Simulation summary

compound, space group, case, method, remark, electron band mass [m₀], measured
SnPbMg2Se2Te2, #156, -, WC, -, 0.30, -
33R-silicon carbide, -, -, PBEsol, -, 0.48, "SiC (alpha, wurtzite, P63mc): electron mass = 0.6 m_e (300 K)"
Li2CsICl2, #121, -, rMS-RPBEl, -, 0.44, -
Ba2GaTaO6, #225, -, PBEsol, doubtful, 1.14, -
BaLaNO, #160, -2.4% biaxial strain in the (0001) plane, r2SCAN, -, 0.59, -
PbGe3O8, #12, -0.8% uniaxial strain along [010], PBEsol, -, 0.17, -
Mg4Zn3CdSe8, #5, -, r2SCAN, -, 0.18, -
ZnTe, F-43m, +3.6% shear strain between [110] and [001], MS-B86bl, -, 0.09, unstrained ZnTe (F-43m): electron mass = 0.124 m_e (conduction band edge)